We ran r2SCAN+rVV10 on RuO(NO3)2 (space group #100) and found that its largest local moment is 0.50 μ_B, its saturation magnetisation μ_0M_s is 0.00 T and its energy gain of the FM state over the most stable alternative spin configuration is -31 meV per magnetic atom.